DFT results

monoclinic ordered W0.5Mo0.5Te2 (space group C2/m), free-standing 2D crystal, 2-layer-thick film by HSE06@PBE (remark: doubtful: the step to a band edge, which was taken from another method's bands, may not hold here) => ionisation energy 4.81 eV
zincblende InAs (110) (space group F-43m), 8.6 Å thick film by DFT (PBEsol) => electron affinity χ 4.08 eV; vs measured: electron affinity 4.9 eV (single crystal, (110) face, photoelectric threshold minus gap)
ordered Cd0.5Zn0.5Te, (11-20)-oriented film, approx. thickness: 9 Å, orientation: {110} (parent cubic basis) by HSE06@PBE => ionisation energy 5.69 eV
hexagonal Pd2Ge (10-10), 17.3 Å thick film by SevenNet-l3i5 (machine-learned potential) => surface energy 0.98 J m⁻²
trigonal InGaPAs (space group P3m1), Pb dopant on an In site, sublattice concentration 1/9 by PBEsol+D3(BJ) (remark: doubtful) => total magnetic moment per cell 0.249 μB, maximum spin magnetic moment on a single atom 0.045 μB
cubic Ni4SiGeO8 (space group F-43m) by DFT-LDA (remark: doubtful) => formation enthalpy -1.53 eV per atom
orthorhombic HfWO4 (010) (space group Cmmm), 3.5 Å thick film by r2SCAN meta-GGA => electronic DOS in a window of about ±0.2 eV centered on the Fermi energy 0.456 states/eV per atom
InGaSTe, free-standing 2D crystal by LAK (remark: doubtful) => ionisation energy 5.40 eV